DFT results

We ran PET-OMAD-S+D3(BJ) (machine-learned potential) on ordered CdI1.5Cl0.5 (space group R-3m, rhombohedral) ((0001) in-plane biaxial strain of +1.6%) and found that its V/N is 31.3 Å3/atom.
When C2Mo3N2Nb (space group P3m1, trigonal) (uniaxial strain ε = -1.6% along [11-20]) is calculated with DFT (LDA), the density of states N(E) averaged over approximately EF ± 0.2 eV is 0.324 states/eV per atom.